{"formula": "the reaction Al(C2H5)3Cl* + Cu* → Al(C2H5)2Cl* + Cu(C2H5)* on Al/Cu-terminated θ-CuAl2(101)", "xc": "r²SCAN+rVV10//rev-vdW-DF2", "remark": "this method puts whole depositions too far uphill", "reaction energy (each species adsorbed separately) [eV]": -0.81}
{"formula": "dissociation of adsorbed CH3OH to adsorbed CH3 and OH on the Ru(0001) surface with CH2CHCH2 preadsorbed at a coverage of 2.9 nm⁻²", "case": "supercell area of 1.02 nm²", "xc": "rev-vdW-DF2", "remark": "not checked against measurements", "reaction energy (each species adsorbed separately) [eV]": -0.93}
{"formula": "low-k organosilicate glass (SiCOH) with a 1:1 CH3:Si ratio (Si22C22O33H66 supercell)", "case": "reaction Si-CH3 + HBr → Si-Br + CH4 of one molecule with one Si-CH3 bond, lowest among the bonds of this kind examined", "xc": "rev-vdW-DF2 on r²SCAN+rVV10 geometries", "remark": "the same calculation in r2SCAN+rVV10 missed its lab check on reaction energies; the glass is a bond-switching model", "reaction energy (from the free gas and the empty glass, with the by-product removed to the gas, negative if favourable) [eV]": -1.15}
{"formula": "amorphous phase of InGaZnO4", "case": "reaction Ga-O + HBr → Ga-Br + H-O of one molecule with one Ga-O bond, lowest among the bonds of this kind examined", "xc": "PBE0-D3(BJ) on r²SCAN+rVV10 geometries", "remark": "the same calculation in r2SCAN+rVV10 missed its lab check on reaction energies; a learned potential made the glass; the search is unsure in glasses with a metal; includes a lasting rearrangement of the glass", "reaction energy (from the free gas and the empty glass, negative if favourable) [eV]": -0.64}
{"formula": "elementary step *SiFI2 → *SiFI + *I on the Ni/Si-terminated (010) facet of NiSi in the cell setting with b < a < c", "xc": "r²SCAN+rVV10//rev-vdW-DF2", "remark": "not checked against measurements", "reaction energy (each species adsorbed separately) [eV]": -1.05}
{"formula": "surface reaction NH3_ads → NH2_ads + H_ads on RuAl(110), Al/Ru termination", "xc": "optB88-vdW//rev-vdW-DF2", "remark": "not checked against measurements", "reaction energy (each species adsorbed separately) [eV]": -0.17}
{"formula": "reaction HfCpNCl2* → HfCpCl2* + N* on Hf/N-terminated HfN(100)", "xc": "optB88-vdW//rev-vdW-DF2", "remark": "this method puts whole depositions too far uphill", "reaction energy (each species adsorbed separately) [eV]": 1.84}
{"formula": "the reaction SiH2I2* → SiHI2* + H* on Si-terminated TaSi2(10-12) precovered with 3.9 N(CH3)2 per nm²", "case": "1.53 nm² cell", "xc": "rev-vdW-DF2", "remark": "not checked against measurements; an adsorbed state may be short-lived; it may split as it lands; the surface itself rearranges; the layer rearranges into a higher form than its reference, and a lower one may exist", "reaction energy (each species adsorbed separately) [eV]": -0.17}
{"formula": "AlH2Cl* → AlHCl* + H* step on a η2-CuAl(001) slab with Al/Cu termination, Miller indices referred to axes b < c < a", "xc": "rev-vdW-DF2", "remark": "this method puts whole depositions too far uphill", "reaction energy (each species adsorbed separately) [eV]": 0.17}
{"formula": "diamond(001)-2×1 with the rest of the surface covered by H", "case": "reaction SiH2(g) → SiH2* (addition to dangling bonds; the Si atom bridges the two sites) at the two atoms of one dimer (bare C and bare C), 1.01 nm² supercell", "xc": "r²SCAN+rVV10", "remark": "not checked against measurements; a structure isn't fully relaxed", "reaction energy (from the separated reactants to the product) [eV]": -4.20}
{"formula": "OH-terminated α-cristobalite SiO2(101) with 4.9 OH nm⁻² as single silanols", "case": "reaction O-SiH2(NHtBu)* + MeOH → O-SiH2(OMe)* + tBuNH2 (co-reactant's ligand exchange; following O-H* + SiH2(NHtBu)2 → O-SiH2(NHtBu)* + tBuNH2; the grafted Si is bonded to one O of the surface), cell area 1.63 nm²", "xc": "rev-vdW-DF2//r²SCAN+rVV10", "remark": "not checked against measurements; the by-product is still bonded", "reaction energy (from the separated reactants to the adsorbed products, before desorption) [eV]": -0.33, "desorption energy of the gaseous product [eV]": 0.22}
{"formula": "otherwise uncovered (110) surface of GaSb", "case": "reaction C2H5* + H* → C2H6(g) (recombinative desorption) at two top atoms that face each other across a trough (Ga-C2H5 and Sb-H), 1.58 nm² supercell", "xc": "r²SCAN+rVV10", "remark": "not checked against measurements", "reaction energy (to the separated products) [eV]": -0.71, "reaction energy (to the adsorbed products, before desorption) [eV]": -0.96, "desorption energy of the gaseous product [eV]": 0.25}
{"formula": "amorphous phase of MgSiO3", "case": "reaction Si-O + H2 → Si-H + H-O of one molecule with one Si-O bond, single reaction site chosen for low E_product, 1.62 Å bond, first shell of attacked Si: 4 O, of leaving O: 1 Si and 2 Mg, θ at O = 91° and 170° relative to the bond", "xc": "PBE0-D3(BJ) on r²SCAN+rVV10 geometries", "remark": "the same calculation in r2SCAN+rVV10 missed its lab check on reaction energies; a learned potential made the glass; other bonds change too; the search is unsure in glasses with a metal", "reaction energy (from the free gas and the empty glass, negative if favourable) [eV]": 0.28}
{"formula": "reaction [CH3][N]1[SiH]2[N]([CH3])[C]12[CH3]* → cyclo[C(CH3)(NCH3)N(CH3)SiH]* on Ni(111)", "xc": "RPBE//rev-vdW-DF2", "remark": "not checked against measurements", "reaction energy (each species adsorbed separately) [eV]": 1.78}
{"formula": "FSG (SiOF) with 7 at.% F (modeled as Si36F8O68)", "case": "reaction Si-F + H2S → Si-SH + HF of one molecule with one Si-F bond, lowest among the bonds of this kind examined", "xc": "PBE0-D3(BJ) on r²SCAN+rVV10 geometries", "remark": "the same calculation in r2SCAN+rVV10 missed its lab check on reaction energies; the glass is a bond-switching model", "reaction energy (from the free gas and the empty glass, with the by-product removed to the gas, negative if favourable) [eV]": 0.63}
{"formula": "reaction Ru(chd)(CO)3* → Ru(cyclo[CH2CHCHCHCHCH])(CO)3* + H* on Ru/Si-terminated CsCl-type RuSi(110)", "case": "chd: 1,3-cyclohexadiene", "xc": "optB88-vdW//rev-vdW-DF2", "remark": "this method puts whole depositions too far uphill; an adsorbate's ring lies on the surface, and has nearly left its metal", "reaction energy (each species adsorbed separately) [eV]": 0.16}